Calculated properties

HfTaCO (space group Pnma, no. 62), NM calculation by DFT (r2SCAN) -> atomic volume 11.6 Å³/atom
ScZr3 (space group P63/mmc, no. 194) by DFT (LDA) -> atomic volume 21.7 Å³/atom